First-principles data

formula; system; theory; remark; result
molybdenum (111) surface (bcc) with one chemisorbed or physisorbed carbon atom per cell; 155 Å² surface supercell; LAK + Boltzmann transport; the same calculation in r2SCAN missed its lab check; "diffusivity of surface scattering, 1 - p (0 if perfectly specular) 0.894; surface-scattering contribution to the resistivity–thickness product per surface, thick-film limit 10.63 μΩ cm nm; diffuse electron scattering cross section per defect -8.4 Å²; resistivity-thickness product increment from surface defects, per unit areal density (1 nm⁻²), referenced to the clean surface -1.00 μΩ cm nm"
gas-phase dissociative electron attachment e⁻ + TiCl(OEt) → TiCl⁻ + OEt; -; r2SCAN-D4//ωB97X-D3(BJ); "not checked against measurements; a structure keeps a stray imaginary mode"; 0 K thermochemical threshold energy 3.78 eV
amorphous phase of In-Ga-Zn-O with 1:3:6 cation stoichiometry; "O atom (bonded to 1 In, 1 Ga and 2 Zn; to 1 In, 1 Ga and 1 Zn without the defect; 2.71 Å from the defect) at an O vacancy holding one H (charge -1; as H on metal; the missing O was bonded to 1 In, 1 Ga and 2 Zn; nearest metals Ga at 1.9 Å, Zn at 2.0 Å, Zn at 2.3 Å, In at 2.9 Å and Zn at 3.5 Å)"; r2SCAN; "such values missed their lab check; a learned potential made the glass; it may ionize in a larger cell; metals trap two of the electrons, and in HSE06 such forms are almost never as stable as charge +1"; "¹⁷O NMR quadrupolar coupling parameter C_Q 4.35 MHz; asymmetry ηQ of the quadrupole coupling tensor 0.44"
the gas-phase protolysis Ir(C2H4)2Cp + HCOOH → Ir(C2H4)2(HCOO) + CpH; -; transition-state theory with Eckart tunneling on ωB97M-V//ωB97X-D3(BJ); this method missed its lab check on rates; "log₁₀ of the second-order rate constant (cm³ molecule⁻¹ s⁻¹) in the infinite-pressure limit at 100 °C -32.3; log₁₀ of the second-order rate constant (cm³ molecule⁻¹ s⁻¹) in the infinite-pressure limit at 200 °C -28.8; log₁₀ of the second-order rate constant (cm³ molecule⁻¹ s⁻¹) in the infinite-pressure limit at 300 °C -26.4; log₁₀ of the second-order rate constant (cm³ molecule⁻¹ s⁻¹) in the infinite-pressure limit at 400 °C -24.7"